First-principles data

dipalladium silicide [P-62m, #189], interstitial O diffusion, along the fastest direction [001], p(O2) = 1 bar, assuming a dilute solution and no compound formation by RPBE + harmonic transition-state theory on rescaled r²SCAN geometries and vibrations (remark: not checked against measurements; one saddle of the network is mostly a move of host atoms, with an assumed prefactor; reaching this path from the most stable site may cost more) -> log10 P (permeability in atoms/m/s, T = 100 °C) 6.7, log10 P (permeability in atoms/m/s, T = 400 °C) 11.8, log10 P (permeability in atoms/m/s, T = 800 °C) 14.2
iridium [Fm-3m, #225], isolated 3.11 nm thick (111) slab, slab of 14 atomic layers, ordered H adlayer (7.8 atoms/nm²) on the top surface, 300 K, transport along [10-1], projected onto atomic spheres by DFT-r2SCAN -> layer-resolved ballistic conductance fraction (layer 12 from the top) 6.5 %, layer-resolved ballistic conductance fraction (layer 13 from the top) 7.9 %, layer-resolved ballistic conductance fraction (layer 14 from the top) 9.3 %
fragmentation pathway [CrOF]⁺ → CrO + [F]⁺ (gas phase) by ωB97M-V//ωB97X-D3(BJ) (remark: not checked against measurements) -> D(0 K) 13.63 eV
dinickel silicide [Pnma, #62], interstitial F, energetically preferred site, F with 1 Si and 3 Ni neighbors, HF as the F source, H2 released by DFT-r2SCAN (remark: not checked against measurements) -> dissolution energy neglecting zero-point vibrations 3.88 eV, ZPE-corrected solution energy 3.82 eV
3C-carborundum, F-for-C substitution, charge state +3 by DFT-r2SCAN (remark: rough, as a distortion around the defect is nearly unstable) -> F–Si stretching force constant for the nearest Si atom -0.6 eV/Å², bond-stretching force constant between fluorine and each of its 2nd to 4th closest silicon atoms -2.6 eV/Å²
Mg-Zr co-doped wurtzite AlN with 8.33% Mg and 8.33% Zr on the cation sites, (0001) epitaxial film, +2% biaxial strain, alloy modeled by one Al40Mg4Zr4N48 SQS by r²SCAN+rVV10 -> volume/cation 22.34 Å³, lattice parameter ratio c/a 1.520, mean u parameter 0.3939, in-plane film stress, averaged over the two in-plane directions (tensile > 0) 7.4 GPa
IrAl intermetallic [Pm-3m, #221], interstitial P diffusion by RPBE on rescaled r²SCAN geometries (remark: not checked against measurements; the real crystal is probably full of vacancies, unlike this ideal one; the small cell strains the interstitial, raising its energy; the small cell strains the saddle, raising its energy) -> 3D migration energy barrier E_m without zero-point correction 0.60 eV, migration energy E_m for three-dimensional diffusion including r2SCAN ZPE 0.58 eV
initially bare cubic TaN(100), after replacing 7.8 N per nm² by 3 F each, 0.77 nm² cell by r²SCAN+rVV10 (remark: a rebuilt layer, which a real surface needn't reach; from a provisional projection; r2SCAN+rVV10's magnetism here may be an artefact; the slab may be too thin; the starting surface has a lower form) -> mean F-Ta ICOHP for added F bonded to 2 Ta -3.65 eV, mean ICOBI per F–Ta bond, added F with 2 Ta neighbours 0.38
NO-covered Si-terminated ZrSi2(021) (c < a < b setting), 0.92 nm² of surface per periodic cell by rev-vdW-DF2 (remark: the surface itself rearranges; at best metastable in rev-vdW-DF2; lies above a mixture of thinner and denser layers in rev-vdW-DF2) -> work function at a coverage of 4.4 per nm² 5.30 eV, mean atoms-in-molecules (Bader) net charge per adsorbate at 4.4 per square nanometre -1.93 e, work function at a coverage of 6.6 per nm² 5.47 eV, mean atoms-in-molecules (Bader) net charge per adsorbate at 6.6 per square nanometre -2.05 e
m-HfO2 (111) slab in vacuum (P21/c, 5 cation layers), O adatoms bound as peroxide, 1 per 49 Å² on each surface by r²SCAN+rVV10 (remark: not checked against measurements) -> effective coordination number in cation layer 1 from the surface, averaged over both faces 6.0, effective coordination number in cation layer 2 from the surface, averaged over both faces 6.7, effective coordination number in cation layer 3 from the surface, averaged over both faces 6.7
zinc-blende gallium monoarsenide [F-43m, #216], O–O defect pair (O(As)–O(As)), charge +2, atom: O with 3 Ga at 1.98 to 2.03 Å, part of the defect by PBEsol ΔSCF on r²SCAN geometries (remark: such values missed their lab check; one k-point can split like atoms by about 0.3 eV; less sure, as charge may have moved towards the hole) -> O 1s core-level binding energy shift relative to substitutional O on the As site in charge state +1 0.20 eV
β-trisilicon tetranitride, interstitial O, net magnetization 1 μB (q = -1), 0 μB (q = -2) by DFT-r2SCAN (remark: one charge is never the lowest (negative U)) -> mass-weighted atomic displacement between the relaxed -1 and -2 charge states 6.63 amu^½ Å, ΔR_max between charge states -1 and -2 0.84 Å